{"compound": "amorphous Al2O3 surface bearing 7.2 OH groups per nm²", "system": "reaction MoCl5 → MoCl4* + Cl* at a full inhibitor layer of bis(dimethylamino)dimethylsilane (bound by SiMe2(NMe2)2 + H* → SiC4H12N* + C2H7N; 1.8 per nm²), less one molecule per cell,, surface cell area 1.11 nm²", "method": "r2SCAN+rVV10", "remark": "one patch of a glass that a learned potential made; the slab has a lower form", "net Bader charge of the reacting Al atom at the TS [e]": 2.58, "net Bader charge of the reacting O atom at the TS [e]": -1.34, "net Bader charge of the reacting Mo atom at the TS [e]": 2.17, "net Bader charge of the reacting Cl atom at the TS [e]": -0.67}